First-principles data

With r2SCAN, we obtain for Ta3AsSe3 (P63/m) an average imaginary part of the interband relative permittivity (800–2500 nm) of 17.
Calculations on Y4PdTe2Se (P2/m, No. 10) with r2SCAN+rVV10 yield an average imaginary part of the interband relative permittivity (800–2500 nm) of 19.
Calculations on Ba2PdPt3 (R-3m) with r2SCAN yield an average imaginary part of the interband relative permittivity (800–2500 nm) of 22.
With r2SCAN, we obtain for Mg3IrBi (Pmma, No. 51) an average imaginary part of the interband relative permittivity (800–2500 nm) of 17.
Calculations on Sr2Pd6ZnAs (C2/m, No. 12) with r2SCAN yield an average imaginary part of the interband relative permittivity (800–2500 nm) of 26.
With r2SCAN, we obtain for YSnSi (Cmcm) an average imaginary part of the interband relative permittivity (800–2500 nm) of 26.
Calculations on Pd2Cu5Zn (Pbam, No. 55) with r2SCAN yield an average imaginary part of the interband relative permittivity (800–2500 nm) of 39.
With r2SCAN, we obtain for MgNb2Ir3 (P4/mmm) an average imaginary part of the interband relative permittivity (800–2500 nm) of 30.